First-principles data

DFT (r2SCAN) gives the aluminum vacancy at the mixed (a+c) threading dislocation in hexagonal AlN [#186] (1/3⟨11-23⟩(1-100) slip system, dislocation line along [0001], lowest-energy core configuration found, 1 defect per 10.0 Å of dislocation length) (remark: not checked against measurements) a transition level above the bulk valence band (-2/-3, in the bulk) of 2.48 eV.